Computed values

transition-state theory on rev-vdW-DF2//r²SCAN+rVV10 gives the reaction Ru(tmm)(CO)3 → Ru(tmm)(CO)2* + CO* (Ru(tmm)(CO)3 = tricarbonyl(trimethylenemethane)ruthenium) at a full inhibitor layer of (dimethylamino)trimethylsilane (bound by SiMe3(NMe2) → SiC5H14N* + ½ H2; 1.9 per nm²) on Ru (0001), bare (lateral cell area 1.57 nm², under 10 Pa of gas) (remark: not checked against measurements; from a constrained structure, not a true saddle; the inhibitors move aside, over an unknown barrier; the inhibitors turn to a higher form, which may not be needed; the top may be a constrained point on the way into the layer; with estimated vibrations) a Arrhenius activation energy of the reaction from the adsorbed state (250 °C) of 1.35 eV and a log10 of the rate constant of the reaction from the adsorbed state in s⁻¹ (250 °C) of -0.9.
rev-vdW-DF2//r²SCAN+rVV10 gives the reaction RuCp2 → Ru(C5H5)* + C5H5* (RuCp2 = bis(cyclopentadienyl)ruthenium) on Mo native oxide, modeled as a-MoO<sub>3</sub> with 4.1 OH/nm² (1.46 nm² supercell) (remark: r2SCAN+rVV10 missed its lab check on barriers; a higher saddle may lie on the way; a lower path may exist; one patch of a glass that a learned potential made; the path was followed in a higher electronic state; the saddle covers only part of the step) a transition-state energy (relative to the separated reactants) of 1.93 eV.
transition-state theory on ωB97M-V//r²SCAN+rVV10 gives the reaction [C6H5N]H* + Ru(EtCp)2 → [C6H5N]Ru(EtCp)* + EtCpH (Ru(EtCp)2 = bis(ethylcyclopentadienyl)ruthenium) at a full inhibitor layer of aniline (bound by aniline + OH* → C6H6N* + H2O; 4.6 per nm²) on hydroxyl-covered (-111) face of monoclinic-phase HfO<sub>2</sub> with 2.3 singly coordinated and 2.3 bridging OH species per nm² (lateral cell area 1.31 nm², under 10 Pa of gas) (remark: not checked against measurements; from a constrained structure, not a true saddle; with estimated vibrations) a Arrhenius activation energy of the reaction from the adsorbed state (250 °C) of 10.75 eV, a log10 of the rate constant of the reaction from the adsorbed state in s⁻¹ (250 °C) of -90.4 and a log10 of the reaction probability per collision (250 °C) of -102.7.
transition-state theory on optB88-vdW//r²SCAN+rVV10 gives tris(cyclopentadienyl)lanthanum adsorbed on clean (100)-oriented TiN surface (1.16 nm² supercell) (remark: not checked against measurements) a Arrhenius activation energy of molecular desorption (250 °C) of 1.19 eV, a log10 of the rate constant of molecular desorption in s⁻¹ (150 °C) of 4.2, a log10 of the rate constant of molecular desorption in s⁻¹ (250 °C) of 7.0, a log10 of the rate constant of molecular desorption in s⁻¹ (350 °C) of 8.8 and a log10 of the rate constant of molecular desorption in s⁻¹ (450 °C) of 10.1.
r²SCAN+rVV10 predicts that the reaction [C4H9S]* + MoCl5 → Cl* + [C4H9S]MoCl4 at a full inhibitor layer of butanethiol (bound by BuSH → C4H9S* + ½ H2; 5.9 per nm²), less one molecule per cell, on Cu (100), bare (1.01 nm² supercell) (remark: the reference layer relaxed to a lower form) has a reacting Mo-S distance at the transition state of 2.88 Å, a reacting Mo-Cl distance at the transition state of 2.58 Å, a reacting Cl-Cu distance at the transition state of 2.34 Å and a reacting S-Cu distance at the transition state of 2.93 Å.
transition-state theory on HSE06-D3(BJ)//r²SCAN+rVV10 predicts that the reaction Ru(dmbd)(CO)2* + H2 → Ru(dmbd)(CO)(H2)* + CO on wurtzite CoO(0001) with 5.7 bridging OH per nm² (a model of cobalt's native oxide), carrying the product of Ru(dmbd)(CO)3 → Ru(dmbd)(CO)2* + CO (lateral cell area 1.40 nm², under 10 Pa of gas) (remark: not checked against measurements; a higher saddle may lie on the way; a lower path may exist; other bonds change too; the ligand could probably leave far faster unaided; with estimated vibrations) has a log10 of the net rate per site in s⁻¹, ignoring competing reactions (150 °C) of -16.8, a log10 of the net rate per site in s⁻¹, ignoring competing reactions (250 °C) of -12.6, a log10 of the net rate per site in s⁻¹, ignoring competing reactions (350 °C) of -9.8 and a log10 of the net rate per site in s⁻¹, ignoring competing reactions (450 °C) of -7.7.
r²SCAN+rVV10 predicts that tetrakis(dimethylamido)molybdenum adsorbed on a full inhibitor layer of aniline (bound by aniline → C6H6N* + ½ H2; 2.7 per nm²), less one molecule per cell, on W (110), bare (1.48 nm² supercell) (remark: not checked against measurements; its electronic state is in doubt) has a molecular adsorption energy (negative if bound) of -0.94 eV.
transition-state theory on optB88-vdW//r²SCAN+rVV10 predicts that the reaction N-H* + Ru(dmbd)(CO)3 → N-Ru(CO)3(dmbd·H)* (Ru(dmbd)(CO)3 = tricarbonyl(2,3-dimethylbutadiene)ruthenium) on Si(100)-(2×1), with one NH2 and one H on each dimer, and every NH2 on the same side of the row (1.18 nm² cell, gas at 10 Pa) (remark: r2SCAN+rVV10 missed its lab check on sticking probabilities; a lower path may exist; with estimated vibrations) has a log10 of the rate constant of the reaction from the adsorbed state in s⁻¹ (250 °C) of -2.8.
optB88-vdW//r²SCAN+rVV10 gives the reaction O-[C3H9Si]* + Hf(NMe2)4 → O-Hf(NMe2)3* + [C3H9Si]NMe2 (Hf(NMe2)4 = tetrakis(dimethylamido)hafnium) at a full inhibitor layer of (dimethylamino)trimethylsilane (bound by SiMe3(NMe2) + H* → SiC3H9* + C2H7N; 3.3 per nm²) on Si<sub>0.5</sub>Ge<sub>0.5</sub>(100) with OH on each dimer's Si and H on its Ge, on alternate sides of the row (1.22 nm² supercell) (remark: not checked against measurements; from a constrained structure, not a true saddle; one random arrangement of the alloy) a transition-state energy (relative to the separated reactants) of 2.45 eV and an activation barrier (from the adsorbed state) of 3.27 eV.
optB88-vdW//r²SCAN+rVV10 predicts that the reaction MoCl5 → MoCl5* (between the inhibitors) at a full inhibitor layer of hexanethiol (bound by HexSH → C6H13S* + ½ H2; 5.9 per nm²), less one molecule per cell, on bare Mo(110) (1.54 nm² cell) (remark: not checked against measurements; the inhibitors move aside, over an unknown barrier; the reference layer relaxed to a lower form; the top may be a constrained point on the way into the layer) has a transition-state energy (relative to the separated reactants) of -1.01 eV.
transition-state theory on optB88-vdW//r²SCAN+rVV10 predicts that the reaction MoCl5 → MoCl4* + Cl* at a full inhibitor layer of octylphosphonic acid (bound by OctPO3H2 → OctPO3H2*; 4.5 per nm²), less one molecule per cell, on amorphous Al<sub>2</sub>O<sub>3</sub> surface with an OH density of 7.2 nm⁻² (lateral cell area 1.11 nm², under 10 Pa of gas) (remark: not checked against measurements; a product has no bond to the surface, and might desorb; a surface atom is drawn up, over an unknown barrier; an unconfirmed saddle; one patch of a glass that a learned potential made; the reference layer relaxed to a lower form; the slab has a lower form; with estimated vibrations) has a log10 of the net rate per site in s⁻¹, ignoring competing reactions (250 °C) of -10.1, a log10 of the net rate per site in s⁻¹, ignoring competing reactions (400 °C) of -8.4 and a log10 of the net rate per site in s⁻¹, ignoring competing reactions (550 °C) of -7.4.
transition-state theory on rev-vdW-DF2//r²SCAN+rVV10 gives the reaction Ru(tmm)(CO)3 → C7H5O3Ru* + H* (by C-H scission; Ru(tmm)(CO)3 = tricarbonyl(trimethylenemethane)ruthenium) at a full inhibitor layer of aniline (bound by aniline → aniline*; 1.3 per nm²) on Ir (111), bare (lateral cell area 1.59 nm², under 10 Pa of gas) (remark: not checked against measurements; other bonds change too; with estimated vibrations) a log10 of the reverse rate constant in s⁻¹ (250 °C) of 9.2 and a log10 of the reaction probability per collision (250 °C) of 0.0.
transition-state theory on optB88-vdW//r²SCAN+rVV10 predicts that the reaction [C6H6N]* + HfCl4 → Cl* + [C6H6N]HfCl3 at a full inhibitor layer of aniline (bound by aniline → C6H6N* + ½ H2; 4.3 per nm²), less one molecule per cell, on clean (110)-oriented NiAl surface (lateral cell area 0.92 nm², under 10 Pa of gas) (remark: not checked against measurements; with estimated vibrations) has a log10 of the rate constant of desorption of the gaseous product in s⁻¹ (250 °C) of 6.4.
transition-state theory on rev-vdW-DF2//r²SCAN+rVV10 gives the reaction Cl* + Hf(NEtMe)4 → NEtMe* + HfCl(NEtMe)3 (Hf(NEtMe)4 = tetrakis(ethylmethylamido)hafnium) on β-Si<sub>3</sub>N<sub>4</sub>(0001) with Cl and NH coverages of 6.0 and 6.0 nm⁻² (lateral cell area 1.50 nm², under 10 Pa of gas) (remark: this method missed its lab check on sticking probabilities) a Arrhenius activation energy of the reaction from the adsorbed state (250 °C) of 2.47 eV, a log10 of the rate constant of the reaction from the adsorbed state in s⁻¹ (250 °C) of -15.5, a log10 of the reverse rate constant in s⁻¹ (250 °C) of -20.8 and a log10 of the reaction probability per collision (250 °C) of -29.5.
rev-vdW-DF2//r²SCAN+rVV10 gives the reaction [C2H5O]* + MoCl5 → Cl* + [C2H5O]MoCl4* at a full inhibitor layer of ethanol (bound by EtOH → C2H5O* + H*; 5.1 per nm²), less one molecule per cell, on clean (001) surface of C54-type TiSi<sub>2</sub> (1.57 nm² supercell) (remark: not checked against measurements; from a constrained structure, not a true saddle; the slab has a lower form) a transition-state energy (relative to the separated reactants) of -1.08 eV and an activation barrier (from the adsorbed state) of 1.11 eV.
transition-state theory on r²SCAN+rVV10 gives the reaction Ru(tmm)(CO)3 → C7H5O3Ru* + H* (by C-H scission; Ru(tmm)(CO)3 = tricarbonyl(trimethylenemethane)ruthenium) at a full inhibitor layer of trimethoxy(propyl)silane (bound by Si(nPr)(OMe)3 → SiC6H15O3* + ½ H2; 1.4 per nm²) on Co (0001), bare (lateral cell area 1.47 nm², under 10 Pa of gas) (remark: not checked against measurements; from a constrained structure, not a true saddle; the inhibitors move aside, over an unknown barrier; the rate leaves out the wait in a deeper state, so may be far too fast; the top may be a constrained point on the way into the layer; with estimated vibrations) a log10 of the net rate per site in s⁻¹, ignoring competing reactions (150 °C) of 0.5, a log10 of the net rate per site in s⁻¹, ignoring competing reactions (250 °C) of 0.2 and a log10 of the net rate per site in s⁻¹, ignoring competing reactions (350 °C) of 0.1.
transition-state theory on ωB97M-V//r²SCAN+rVV10 predicts that the reaction [C6H5N]H* + Hf(NMe2)4 → [C6H5N]Hf(NMe2)3* + HNMe2 (Hf(NMe2)4 = tetrakis(dimethylamido)hafnium) at a full inhibitor layer of aniline (bound by aniline + OH* → C6H6N* + H2O; 3.3 per nm²), less one molecule per cell, on hydroxylated (0001) surface of hexagonal La<sub>2</sub>O<sub>3</sub> with 10.0 OH groups per nm² (lateral cell area 1.20 nm², under 10 Pa of gas) (remark: not checked against measurements; the slab has a lower form; the surface has many forms, and lower ones may exist; with estimated vibrations) has a Arrhenius activation energy of the reaction from the adsorbed state (250 °C) of 1.27 eV, a log10 of the rate constant of the reaction from the adsorbed state in s⁻¹ (250 °C) of -1.6, a log10 of the reverse rate constant in s⁻¹ (250 °C) of 12.4 and a log10 of the reaction probability per collision (250 °C) of -11.7.
transition-state theory on r²SCAN+rVV10 gives the reaction Ru(dmpd)* + H2 → RuH(dmpd)* + H* (with that H on an atom that held the fragment) on methylated amorphous SiO2 (a model of SiOCH), with 2.8 Si-CH3 and 1.4 OH per nm², carrying the product of O-H* + Ru(dmpd)2 → O-Ru(dmpd)* + Hdmpd (lateral cell area 1.45 nm², under 10 Pa of gas) (remark: not checked against measurements; one patch of a glass that a learned potential made; the precursor's own reaction is doubtful; the slab may have a lower form) a log10 of the prefactor of the reaction from the adsorbed state in s⁻¹ (250 °C) of 12.9 and a log10 of the rate constant of the reaction from the adsorbed state in s⁻¹ (250 °C) of 3.7.
transition-state theory on r²SCAN+rVV10 gives the reaction Ru(chd)(CO)3 → Ru(chd)(CO)2* + CO (Ru(chd)(CO)3 = tricarbonyl(1,3-cyclohexadiene)ruthenium) on disordered RuO<sub>2</sub> on Ru(0001) with an OH density of 3.8 nm⁻² (ruthenium native-oxide model) (lateral cell area 1.57 nm², under 10 Pa of gas) (remark: this method missed its lab check on sticking probabilities; a lower, reacted state exists; a structure isn't fully relaxed; one patch of a glass that a learned potential made; other bonds change too; with estimated vibrations) a log10 of the net rate per site in s⁻¹, ignoring competing reactions (150 °C) of -3.7, a log10 of the net rate per site in s⁻¹, ignoring competing reactions (250 °C) of -0.7, a log10 of the net rate per site in s⁻¹, ignoring competing reactions (350 °C) of 0.6 and a log10 of the net rate per site in s⁻¹, ignoring competing reactions (450 °C) of 0.3.
transition-state theory on ωB97M-V//r²SCAN+rVV10 gives the reaction Ru(EtCp)* + H2 → RuH(EtCp)* + H* (with that H on an atom that held the fragment) on hydroxylated monoclinic ZrO2(-111), with 4.5 bridging OH per nm², carrying the product of O-H* + Ru(EtCp)(dmpd) → O-Ru(EtCp)* + Hdmpd (lateral cell area 1.33 nm², under 10 Pa of gas) (remark: not checked against measurements; a barrierless path may exist; the reference surface relaxed to a lower form; the surface rearranged as it relaxed; with estimated vibrations) a log10 of the reverse rate constant in s⁻¹ (250 °C) of 0.4.
r²SCAN+rVV10 gives the reaction MoF6 → MoF4* + F* + F* on Ta (110), bare (1.23 nm² supercell) (remark: not checked against measurements; a structure isn't fully relaxed; other bonds change too) a reaction energy (from the separated reactants to the adsorbed products, with the surface annealed) of -8.38 eV.
transition-state theory on HSE06-D3(BJ)//r²SCAN+rVV10 predicts that the reaction Ru(PhEt)(Et-chd·H)* + H2 → RuH(PhEt)(Et-chd·H)* + H* (with that H on an atom that held the fragment) on amorphous TiO2 with 4.1 OH per nm², carrying the product of O-H* + Ru(PhEt)(Et-chd) → O-Ru(PhEt)(Et-chd·H)* (1.46 nm² cell, gas at 10 Pa) (remark: not checked against measurements; a lower path may exist; one patch of a glass that a learned potential made; the precursor's own reaction is doubtful; with estimated vibrations) has a Arrhenius activation energy of the reaction from the adsorbed state (250 °C) of 1.16 eV and a log10 of the forward rate per site in s⁻¹, ignoring the reverse reaction (250 °C) of -6.7.